DFT results

| compound | case | theory | remark | minimum segregation energy over all sites, relative to a substitutional site in bulk Mo (negative if bound) [eV] |
|---|---|---|---|---|
| Ru at the Σ3 (110) twist grain boundary in bcc Mo | one solute atom per 0.84 nm² | DFT-r2SCAN | this method missed its lab check | -0.42 |